Computed values

## cross-layer C_SV_S complex in suspended monolayer 2H-MoS<sub>2</sub>
rev-vdW-DF2 results
most stable charge with Fermi level in mid gap: 0.00 e

## an adatom of P on free-standing monolayer 2H-WSe2
rev-vdW-DF2 results
most stable charge with Fermi level in mid gap: 0.00 e

## an adatom of O on free-standing monolayer WS2 (2H) under 4% biaxial tension
dielectric-dependent range-separated hybrid r²SCAN results
most stable charge with Fermi level in mid gap: 0.00 e
only stable charge: 0.00 e